Calculated properties

compound	symmetry	case	functional	remark	electron affinity [eV]
WSSe	#164	2D sheet, N = 3 layers	PBE0@PBE	doubtful	3.7